Calculated properties

gaseous P(NEtMe)2(OH), name: bis(ethylmethylamino)(hydroxy)phosphine; ωB97X-D3(BJ); shortest distance from the central phosphorus atom to a ligand nitrogen atom 1.685 Å; longest P–N distance from the central atom to a ligand 1.703 Å; R_P–O 1.657 Å; angle N-P-N 110 °; smallest ∠(N–P–O) 95 °; ∠(N–P–O)_max 99 °